Crystal & Symmetry & Case & Functional & Remark & Computed lowest direct bandgap [eV] & experiment \\
\hline
(100) ordered GaP0.6As0.4 surface & Imm2, no. 44 & 5.9 Å film & HSE06 & - & 1.259 & GaP0.6As0.4 (alloy, F-43m): smallest direct gap 2.16 eV (polycrystal, 1e+17 carriers per cm³, 300 K, electroreflectance) \\
(11-20) CaLaPTe surface & R3m, no. 160 & 6.5 Å film & HSE12 & - & 1.411 & - \\
(11-20) α-SrUO4 surface & - & 7.8 Å film & PBEsol+U & - & 2.583 & - \\
Ba2HfS2Se2 & I4/mmm & (001) surface, 16.2 Å film & sX-LDA & - & 1.031 & - \\
InAlN2 & Pna21 & (010) surface, 10.0 Å film & HSEsol & - & 2.410 & Al0.5In0.5N (alloy, wurtzite, P63mc): optical gap 2.56 eV (film, sputtered on sapphire, degenerate n-type 10^20-10^21 cm-3, Burstein-Moss shifted) \\
Al2Se3 & P3m1, no. 156 & two-dimensional (2D) nanosheet, 2 layers & HSE06+D3(BJ) & - & 0.628 & bulk Al2Se3 (wurtzite, P63mc): band gap 3.1 eV (298 K) \\
BaHgAsF & P4/nmm & (100) surface, 8.9 Å film & HSE06 & - & 1.285 & - \\
Cs2OsO2Cl4 & I4/mmm & (100) surface, 7.2 Å film & HISS & - & 4.253 & - \\
(100) ZrS2 surface & P21/m, no. 11 & 14.4 Å film & r2SCAN & - & 1.499 & - \\
(100) Cd2HgSSe2 surface & I-4m2, no. 119 & 8.5 Å film & TASK & - & 1.901 & - \\
(100) HfGeO4 surface & I41/amd, no. 141 & 10.0 Å film & HSE06 & - & 5.169 & - \\
NaBaHgBi & F-43m & (110) surface, 14.1 Å film & PBEsol & - & 0.467 & - \\
(010) Bi3SbSe6 surface & P21/m, no. 11 & 6.1 Å film & HSE12s & doubtful: the cells may differ in a second way, such as a distortion that only some of them made, so their differences needn't come from the stated change & 1.558 & - \\
Hf4PtS10 & C2/m, no. 12 & two-dimensional (2D) nanosheet, 1 layer & N12-SX & - & 2.227 & - \\
SnHfSe3 & P21/m, no. 11 & - & TASK & - & 0.637 & - \\
PbS & P63/mmc & (11-20) surface, 8.1 Å film & vdW-DF-cx & - & 1.153 & bulk PbS (rocksalt, Fm-3m): smallest direct gap 0.41 eV (300 K, direct) \\
Ti2SnO6 & P-31m, no. 162 & - & HISS+SOC & - & 4.844 & - \\
La3NOS2 & C2/m, no. 12 & - & PBEsol & - & 1.817 & - \\
(110) B4CO4 surface & I-4, no. 82 & 16.1 Å film & HSE06 & - & 6.370 & - \\
KBaSb & F-43m & (110) surface, 8.6 Å film & HSE06 & - & 1.233 & - \\
IrPS3Se & C2/m, no. 12 & - & HISS+SOC & - & 3.095 & - \\
CsBeBr3 & Cmc21 & (010) surface, 14.2 Å film & PBEsol & doubtful: the cells may differ in a second way, such as a distortion that only some of them made, so their differences needn't come from the stated change & 4.619 & - \\
(010) Pb6S2SeTe3 surface & C2/m, no. 12 & 13.2 Å film & r2SCAN & - & 1.302 & - \\
(100) InAl2NP2 surface & I-4m2, no. 119 & 7.5 Å film & HSE06 & - & 1.347 & - \\